Calculated properties

- monoclinic HfO$_{2}$, complex of C incorporated on the O sublattice and a H interstitial, on the O site with 3 Hf neighbours at a mean 2.08 Å, net spin 1 μB at charge +2 and 0 μB at charge +1: r2SCAN (remark: it has rearranged away from the named sites; one charge is never the lowest (negative U); such values missed their lab check) Franck–Condon shift d$_{FC}$ in charge state +2, from the geometry of charge state +1 1.09 eV, Huang–Rhys factor S for relaxation in charge state +2 from the geometry of charge state +1 26, effective phonon frequency ħΩ for charge state +2 in the +2/+1 configuration coordinate diagram 36 meV, Franck–Condon shift d$_{FC}$ in charge state +1, from the geometry of charge state +2 1.06 eV, Huang–Rhys factor S for relaxation in charge state +1 from the geometry of charge state +2 26, effective phonon frequency ħΩ for charge state +1 in the +2/+1 configuration coordinate diagram 34 meV